{"compound": "Si(001)-(2×1):H surface, apart from the reacting sites", "system": "reaction Si2H6(g) → Si2H5* + H* (dissociative adsorption) at neighbouring atoms of two dimers in one row (bare Si and bare Si), 2.36 nm² simulation cell", "method": "r²SCAN+rVV10", "Si-Si bond length of the newly formed bond in the product [angstrom]": 2.35, "interatomic distance of the newly created H-Si bond in the reaction product [angstrom]": 1.49}